First-principles data

Compound	Space group	System	Theory	Remark	ΔE relative to the P3m1 ordered structure (20% unlike pairs) [meV atom⁻¹]
MgCd2HgTe4	P3m1, trigonal	P3m1 site ordering, fraction of unlike pairs = 30%	BEEF-vdW	-	-0.501
CdMg2ZnS4	P3m1	P3m1 order with 10% unlike pairs	revTPSS	doubtful: it includes the strain energy of another functional's geometry	0.786